First-principles data

compound, system, functional, remark, transition-state energy (relative to the separated reactants) [eV], activation barrier (from the adsorbed state) [eV], reaction energy (from the separated reactants to the adsorbed products) [eV], reaction energy (from the separated reactants to the separated products) [eV]
a-SiO2 with an OH site density of 4.1 sites/nm², "reaction O-[C4H12NSi]* + WCl5 → O-WCl4* + [C4H12NSi]Cl at a full inhibitor layer of bis(dimethylamino)dimethylsilane (bound by SiMe2(NMe2)2 + H* → SiC4H12N* + C2H7N; 2.1 per nm²), 1.45 nm² supercell", r2SCAN+rVV10, not checked against measurements; one patch of a glass that a learned potential made; the slab has a lower form, 1.86, 2.97, 0.22, 0.21